First-principles data

At the DFT-r2SCAN level, CuAu-type IrNb (-1% strain applied along the [001] axis) shows a strain averaged over the two transverse directions of 0.328 %.
According to r²SCAN+D3(BJ), triclinic C₆H₁₁NO₂ [P1̄, No. 2] (+1% strain applied along the [010] axis) (remark: doubtful: a label or description may not fit the structure that was computed) has a strain averaged over the two transverse directions of -0.255 %.
According to DFT-r2SCAN, tetragonal Mn₃BeTe₄ [P4̄m2, No. 115] (+2.25% strain applied along the [110] axis) has a strain averaged over the two transverse directions of -0.849 %.
According to r²SCAN+rVV10, GeSb4Se7 [P-3m1] (+1.5% uniaxial strain along [1-100]) has a strain averaged over the two transverse directions of -0.464 %.
According to DFT-r2SCAN, tetragonal Rh₃MnHf₄ [P4/mmm, No. 123] (+0.8% strain applied along the [110] axis) has a strain averaged over the two transverse directions of -0.259 %.
At the DFT-r2SCAN level, δ-Al₃Pd₂ [P3̄m1, No. 164] (+1% strain applied along the [11̄00] axis) shows a strain averaged over the two transverse directions of -0.271 %.
According to DFT-PBEsol, keatite (silica) (-1.5% strain applied along the [110] axis) has a strain averaged over the two transverse directions of 1.026 %.
According to DFT-r2SCAN, tetragonal MoW₄Nb₃ [P4/mmm, No. 123] (-2% strain applied along the [110] axis) has a strain averaged over the two transverse directions of 0.719 %.
According to DFT-r2SCAN, ScNiGa [P-62m] (-3% uniaxial strain along [1-100]) has a strain averaged over the two transverse directions of 1.086 %.
At the DFT-HSE06 level, CuAu-type copper indium sulfide (-0.5% strain applied along the [110] axis) shows a strain averaged over the two transverse directions of 0.178 %.
At the DFT-r2SCAN level, hexagonal FeGe [P6/mmm] (+1.5% uniaxial strain along [0001]) shows a strain averaged over the two transverse directions of -0.194 %.
At the DFT-r2SCAN level, Nb2Os3Sn2 [R3m] (-3% uniaxial strain along [0001]) shows a strain averaged over the two transverse directions of 0.858 %.